Simulation summary

LaSbFe2O6 (R32) by r2SCAN -> total magnetic moment per atom 0.88 μB/atom
NaCrGa4O8 (Pmna) by r2SCAN -> total magnetic moment per atom 0.21 μB/atom
SrTi2HfO6 (R32) by PBE -> total magnetic moment per atom 0.16 μB/atom
VPtSi (F-43m) by PBEsol -> total magnetic moment per atom 0.33 μB/atom